First-principles data

HISS + transition-state theory with a kT/h prefactor predicts that an oxygen vacancy near the a-SiO2/β-Ga2O3(-201) interface (6.1 Å into the β-Ga2O3 from interface 1, total charge +1, reaction: H in the O vacancy → the vacancy + H on a nearby anion) (remark: one path at one site in one model; not checked against measurements) has a log10 of the ZPE-corrected forward rate constant in s⁻¹ at 125 °C of -11.8, a log10 of the ZPE-corrected forward rate constant in s⁻¹ at 400 °C of -1.5, a log10(k_reverse [s⁻¹]) at 125 °C, incl. ZPE of 0.7 and a log10(k_reverse [s⁻¹]) at 400 °C, incl. ZPE of 5.9.
harmonic transition-state theory on RPBE//rev-vdW-DF2 predicts that splitting of Ru(CO)4* into co-products Ru(CO)3* and CO* on the (0001) face of ruthenium (remark: a ligand is bound by another atom than usual; it probably has a faster way to split; an earlier saddle may be higher) has a base-10 logarithm of the forward reaction rate constant in s⁻¹ at 200 °C of 13.0, a base-10 logarithm of the forward reaction rate constant in s⁻¹ at 300 °C of 13.1, a base-10 logarithm of the forward reaction rate constant in s⁻¹ at 400 °C of 13.1 and a 300 °C reverse rate constant per site at unit coverages, log10(k/s⁻¹) of 6.1.
DFT-HSE06 predicts that the Si_{Al}-Ti_{Al} complex in wurtzite aluminum nitride (charge +1, spin 1/2, about C1 symmetry, nucleus: Al with 4 N at 1.88 to 1.89 Å, 3.14 Å from the atom with the most spin) (remark: the isotropic part lacks core polarization) has a smallest-magnitude principal component of A(²⁷Al) of 8.52 MHz, an intermediate-magnitude principal value of the ²⁷Al hyperfine tensor of 8.91 MHz and a largest-magnitude principal value of the ²⁷Al hyperfine tensor of 11.3 MHz.
transition-state theory on r2SCAN+rVV10 gives a lone Hf ad-atom on Ag(100) (remark: this method missed its lab check on barriers) a single-path hopping rate in the most favorable direction at 25 °C of 0.85 s⁻¹, a single-path hopping rate in the most favorable direction at 100 °C of 260 s⁻¹, a single-path hopping rate in the most favorable direction at 250 °C of 180000 s⁻¹ and a single-path hopping rate in the most favorable direction at 400 °C of 6.7e+06 s⁻¹.
r2SCAN+rVV10 gives the reaction O-Ni(acac)* + N2H4 → O-Ni(NHNH2)* + Hacac (co-reactant's ligand exchange; following O-H* + Ni(acac)2 → O-Ni(acac)* + Hacac; the grafted Ni is bonded to one O and one OH of the surface) on α-cristobalite SiO2(101) with 4.9 single silanols per nm² (1.63 nm² cell) (remark: this method missed its lab check on barriers; a spin crossing wasn't calculated) an E_a from the adsorbed state of 1.28 eV, a ΔE‡ measured from the infinitely separated reactants of -0.06 eV, a barrier for the back reaction out of an intermediate of 0.05 eV and an energetic span δE, max(E_j − E_i) with state j after state i, desorption included of 2.62 eV.
PBEsol ΔSCF on r2SCAN+rVV10 geometries gives a surface O atom (bonded to H and Si, and to Al of the adsorbate; donating an H bond to N; 0.1 Å below the adsorbate-free surface's top heavy atom) beside intact adsorbed AlMe2(OiPr) on β-Si3N4(0001) with 6.0 OH and 6.0 NH per nm² (coverage 0.67 per nm²) (remark: its lab check passed, but had no case like this; the surface is metastable, as it has a lower form) an O 1s binding energy (referenced to the vacuum level of the adsorbate-free surface, calibrated to one measured line) of 538.28 eV.
PBEsol on HSE06 geometries predicts that Bi on In's site in bixbyite In2O3 (Ia-3) (charge +1, spin 1/2, on the In site with 6 O at a mean 2.19 Å, about C2 symmetry, nucleus: O with 3 In at 2.16 to 2.25 Å and 1 Bi at 2.25 Å, 2.25 Å from the atom with the most spin, mean of 2 alike) has a ¹⁷O isotropic hyperfine coupling constant of -30.9 MHz, a ¹⁷O dipolar hyperfine coupling T (A∥ = a_iso + 2T) of -16.1 MHz, a quadrupolar coupling constant χ of oxygen-17 of 0.72 MHz and an atomic spin population (Voronoi partitioning) of 0.104 electrons.
optB88-vdW//rev-vdW-DF2 gives the conversion of SiH4* and Br* to SiH3* and HBr* on the Si-terminated (210) facet of HfSi (unit cell with b < c < a) (remark: not checked against measurements) a reaction energy for separately adsorbed reactants and products of 1.55 eV.
DFT-r2SCAN predicts that an O atom (bonded to 3 Ga; 2.64 Å from the defect) at an O vacancy (charge +2; the missing O was bonded to 4 Ga; nearest metals Ga at 2.1 Å, Ga at 2.3 Å, Ga at 2.4 Å, Ga at 2.7 Å and Ga at 3.1 Å) in amorphous In-Ga-O with In:Ga = 1:5 (remark: such values missed their lab check; a learned potential made the glass; includes a lasting rearrangement of the glass) has a C_Q (e²qQ/h) of ¹⁷O of 6.53 MHz and an EFG tensor asymmetry of 0.27.
rev-vdW-DF2 gives Co(tmeda)Cl2* + SiCl3* → Co(tmeda)Cl* + SiCl4* on the Co/Si-terminated CoSi2(110) surface (tmeda: tetramethylethylenediamine) (remark: this method puts whole depositions too far uphill) a reaction energy for separately adsorbed reactants and products of 0.34 eV.
r2SCAN molecular dynamics gives the recoil ejection of HfF from the surface of rearranged form of amorphous HfO2 with F, then modified (O replaced by 2 F: 0.8 per nm²) (kick along the outward normal to the group HfF as a whole, which has 2 Hf-O and 5 Hf-F bonds to the surface and whose Hf lies 1.77 Å below the highest atom, 1.19 nm² cell at 0 K, one trajectory after a recoil of 16.41 eV, the departing fragment being the kicked atoms with any ligands that hung on them, less any that have broken away) (remark: may be off, as the trajectory didn't conserve energy well; a learned potential made the glass) an E_kin,n of the outgoing fragment at 136.73 fs of 3.47 eV, an E_kin,n of the outgoing fragment at 163.44 fs of 3.82 eV, an E_kin,n of the outgoing fragment at 189.04 fs of 5.13 eV and an E_kin,n of the outgoing fragment at 213.04 fs of 3.82 eV.
r2SCAN+rVV10 gives 1T-TiS2 monolayer, free-standing, with one top-side S point vacancy and one V atom (at the transition state for passing through) a height relative to the layer mid-plane (negative below) of -0.32 Å, a Bader charge on the V atom of 1.12 e, a Hirshfeld moment on V of 1.04 Bohr magnetons, a N↑ − N↓ of 2.99 Bohr magnetons, a nearest-neighbour V–S distance of 2.14 Å and a nearest-neighbour V–Ti distance of 2.53 Å.
harmonic transition-state theory on r2SCAN+rVV10//rev-vdW-DF2 gives the surface reaction MoO2Br2_ad → MoOBr2_ad + O_ad on Si-terminated Mo3Si(110) in the presence of 14.8 coadsorbed H per nm² (1.35 nm² cell) (remark: the same calculation in rev-vdW-DF2 missed its lab check on clean surfaces' barriers; the layer rearranges into a higher form than its reference, and a lower one may exist; the barrier may be too high, as the path starts above the reactants' lowest state; may be too fast, as any rise to the separated fragments isn't counted) a base-10 logarithm of the forward reaction rate constant in s⁻¹ at 200 °C of -1.4, a base-10 logarithm of the forward reaction rate constant in s⁻¹ at 300 °C of 1.1 and a base-10 logarithm of the forward reaction rate constant in s⁻¹ at 400 °C of 2.9.
r2SCAN on HSE06 geometries predicts that the Mg_{Al}-Mg_{Al} complex in α-aluminum oxide (charge 0, spin 1, about Ci symmetry, nucleus: O with 2 Al at 1.84 to 1.96 Å and 2 Mg at 2.01 to 2.25 Å, with the most spin, mean of 2 alike) (remark: in a test radical the isotropic part was over 25% off the all-electron value) has a ¹⁷O isotropic hyperfine coupling constant of -37.2 MHz and a ¹⁷O dipolar hyperfine coupling T (A∥ = a_iso + 2T) of -47.7 MHz.
r2SCAN on r2SCAN+rVV10 geometries gives the adsorbed product of the step O-H* + Ta(NtBu)(NEt2)3 → O-Ta(NtBu)(NEt2)2* + HNEt2 on amorphous InGaZnO4 with 6.9 OH per nm² (coverage 0.86 per nm²) (remark: one small patch, and a learned potential made the glass; the surface is metastable, as it has a lower form; the product may have lower forms) a vacuum level with the adsorbate relative to that of the adsorbate-free surface of -0.14 eV.
PBEsol on r2SCAN geometries gives Mn migration by the vacancy mechanism in MoSi2 (I4/mmm) (on Mo's site, paired with a vacancy of Mo) (remark: not checked against measurements; an upper bound; a lower path may be missing; activation energies built on it missed their lab check) an in-plane migration barrier, (001) plane of 6.20 eV and a maximum saddle-point energy of the dopant-moving jumps, with the lowest dopant–vacancy pair as zero of 4.90 eV.
RPBE on r2SCAN geometries predicts that Fe diffusing interstitially in WC (tungsten carbide) (P-6m2, hexagonal) (remark: not checked against measurements) has an in-plane migration barrier, (001) plane of 2.77 eV, an upper bound on the migration barrier for three-dimensional diffusion of 4.60 eV and a formation energy of the highest transition state for Fe migration, referenced to bulk Fe of 8.77 eV.
ωB97M-V/SMD//B3LYP-D4 gives OH⁻-induced splitting of Si(OSiH3)(OH)2-OSiH3 (SiO2 model cluster) at its Si–O bond under aqueous conditions (2 further explicit waters, etchant at 1 mol/L, associative path) (remark: this method missed its lab check) a ΔE_elec of the reactant complex vs. separated reactants of -93.4 kJ/mol, an electronic energy of the first transition state (Si–O bond formation with hydrogen transfer) with respect to the isolated reactants of -45.0 kJ/mol, an electronic energy of the intermediate (IM, adduct) relative to the separated-reactant asymptote of -92.4 kJ/mol, an electronic energy of TS2 (Si-O bond cleavage) relative to the separated reactants of -57.8 kJ/mol and an electronic energy of the post-reactive complex measured from the reactants at infinite separation of -95.3 kJ/mol.
HSE06-D3(BJ)//r2SCAN+rVV10 predicts that the reaction SnCl4(g) → SnCl3* + Cl* (dissociative adsorption) at the two atoms of one dimer (bare Ge and bare Ge) on Ge(001)-(2×1):H surface, apart from the reacting sites (2.56 nm² cell) (remark: not checked against measurements) has an E_rxn (product vs. separated reactants) of -2.91 eV.
DLPNO-CCSD(T)/CBS//B3LYP-D4 plus ωB97M-V/SMD solvation gives the water-induced splitting of the Si–N linkage of SiF3-NHSiH3 (a molecular model of silicon nitride) in aqueous media (1 further explicit water, in pure water, associative path) (remark: this method missed its lab check; no saddle was found, so a constrained structure stands in for it) a Gibbs energy ΔG of the Si–N bond-breaking transition state TS3 at 25 °C referenced to infinitely separated reactants of -3.0 kJ/mol.
LAK on r2SCAN geometries gives an O atom (bonded to 1 In and 2 Zn; 3.25 Å from the defect) at an O vacancy holding one H (charge +1; as H on metal; the missing O was bonded to 1 In and 2 Zn; nearest metals Zn at 1.7 Å, Zn at 1.7 Å, Zn at 2.8 Å, In at 3.0 Å and In at 3.3 Å) in a-In–Ga–Zn–O with cation ratio In:Ga:Zn = 1:1:4 (remark: such values missed their lab check; a learned potential made the glass; includes a lasting rearrangement of the glass) a C_Q (e²qQ/h) of ¹⁷O of 4.39 MHz.
DFT-PBEsol predicts that an adsorbed C monomer on ML 1T-PtSe2 (remark: not checked against measurements; the adatom is metastable, as it's lower once it enters or rearranges the surface) has an energy of adsorption from the free atom (negative for stable adsorption) of -4.087 eV.
PBEsol on HSE06 geometries predicts that the Ge_{Zr}-N_{O} complex in monoclinic zirconium dioxide (charge 0, spin 1/2, on the O site with 3 Zr at a mean 2.09 Å, about C1 symmetry, nucleus: Ge with 5 O at 1.86 to 2.07 Å and 1 N at 1.93 Å, part of the defect, 1.93 Å from the atom with the most spin) (remark: this charge is never the stable one) has a ⁷³Ge quadrupolar coupling constant of 14.5 MHz and an atomic spin population (Voronoi partitioning) of -0.005 electrons.
HSE06+D3(BJ) predicts that an S vacancy with added H near the interface of amorphous SiO2 on monolayer MoS2 (1.5 Å into the monolayer MoS2 from interface 1) (remark: one site in one model; shallow levels aren't counted) has a most stable charge state for E_F at the valence band maximum of monolayer MoS2 of 1 e and a ground-state defect charge q with ε_F at the monolayer MoS2 conduction-band minimum of -1 e.
r2SCAN+rVV10 gives polar orthorhombic (Pca21) ZrO2 with Sc on 6.25% of the cation sites and W on 3.12% of the cation sites (stress-free, one quasi-random Zr29Sc2WO64 cell) an effective CN of Sc of 6.5, a mean Sc bond length of 2.152 Å, an effective CN of Zr of 6.7, a mean Zr bond length of 2.144 Å, an effective CN of W of 6.2 and a mean W bond length of 1.963 Å.
PBEsol on r2SCAN geometries gives gold impurity atoms dissolved in TiSi (titanium monosilicide) (Pnma, orthorhombic) (rich limits set by the pure elements or spontaneous vacancies, ignoring other compounds) (remark: the same calculation in r2SCAN missed its lab check) an equilibrium activation energy Q for diffusion via Ti vacancies in the Ti-rich limit, measured from its lowest-energy site of 9.56 eV, an equilibrium E_a for Si-vacancy-assisted diffusion from the ground-state site, Ti-rich of 4.24 eV, an equilibrium E_a for Ti-vacancy-assisted diffusion from the ground-state site, Si-rich of 4.55 eV and an equilibrium activation energy Q for diffusion via Si vacancies in the Si-rich limit, measured from its lowest-energy site of 6.06 eV.
ωB97M-V/SMD//B3LYP-D4 gives the intermediate state in Al-P bond cleavage by OH⁻(aq) in AlP represented by the cluster Al(OH)2(H2O)-PH2 (3 further explicit waters, etchant at 1 mol/L, hydrolysis; at this point: with the bond broken and no new group other than water on the metal) a charge of the central Al in Knizia's intrinsic atomic orbital scheme of 1.54 e and an IAO charge on the leaving P of -0.64 e.
DFT-HSE06 gives B on C's site next to B on C's site in 3C-SiC (F-43m) (3C polytype, charge +1, spin 1/2, about Cs symmetry, nucleus: Si with 3 C at 1.86 to 1.90 Å and 1 B at 2.14 Å, 2.14 Å from the atom with the most spin, mean of 2 alike) (remark: probably depends on the cell's size; the isotropic part lacks core polarization) a Fermi-contact hyperfine coupling a for silicon-29 of -2.88 MHz and an anisotropic HF interaction constant b for ²⁹Si (defined by A∥ = a + 2b) of -5.71 MHz.
rev-vdW-DF2 predicts that SiH3SiH2SiH2_ad on the Si-terminated (112) facet of tetragonal WSi2 in the presence of 14.5 preadsorbed silicon atoms per nm² (1.24 nm² cell) (remark: an adsorbed state may be short-lived; the search may have missed a lower arrangement of the layer) has a shortest Si(adsorbate)–Si(surface) bond length of 2.35 Å, a length of the longest Si-H bond within the adsorbed species of 1.50 Å and a Si–Si bond length in the adsorbate of 2.35 Å.
HSE06 ΔSCF on r2SCAN+rVV10 geometries gives a surface Y atom (bonded to 5 O, and to O of the adsorbate; 1.4 Å below the adsorbate-free surface's top heavy atom) beside reacted acetylacetone (enol) (split into C5H7O2 (on Y) and H (on O)) on fluorinated bixbyite Y2O3(111), with 3.1 bridging F per nm² (coverage 0.52 per nm²) (remark: its lab check passed, but had no case like this; its calibration, in a metal, may not carry over; other products may be lower; less sure for a transition metal in a compound) an Y 3d5/2 binding energy (referenced to the vacuum level of the adsorbate-free surface, calibrated to one measured line) of 161.49 eV.
optB88-vdW on rev-vdW-DF2 geometries gives an ordered monolayer of the thiol C2H6S (R-SH → RS* + ½ H2, R = ethyl) on unfunctionalized RuAl(110) (5.32 molecules per nm², 2 per cell) (remark: not checked against measurements; r2SCAN+rVV10's magnetism here may be an artefact) an average reaction energy per adsorbate (uncoated surface and gas as reference, negative = favourable) of -2.10 eV.
binary-encounter-Bethe (BEB) theory on G0W0 levels//ωB97X-D3(BJ) predicts that gaseous InMe2(acac) (name: (acetylacetonato)dimethylindium) (remark: this method missed its lab check) has a total electron-impact ionization cross section at the peak of 26.8 Å².